With HSE06 hybrid DFT, we obtain for In migration by the interstitial mechanism in CdTe (F-43m) (zinc-blende, charge +3) (remark: In r2SCAN a form with the displaced host atom further from the guest, or the host further rearranged, lies up to 0.6 eV below the lowest compact form) a 3D migration barrier of 0.96 eV.
With HSE06 hybrid DFT, we obtain for interstitial argon (Ar_i) diffusion in α-quartz germanium oxide (neutral charge state) (remark: this method missed its lab check) a diffusion barrier along [0 0 1] of 0.23 eV.
Calculations on interstitial arsenic (As_i) diffusion in zincblende zinc telluride (1+ charge state) with RPA+ on HSE06's orbitals (remark: this method missed its lab check) yield a 3D migration barrier of 0.82 eV.
Calculations on interstitial zinc (Zn_i) diffusion in zincblende boron nitride (neutral charge state) with RPA+ on r²SCAN's orbitals (remark: At the highest saddle the closed shell isn't the lowest electronic state; this method missed its lab check) yield a 3D migration barrier of 4.38 eV.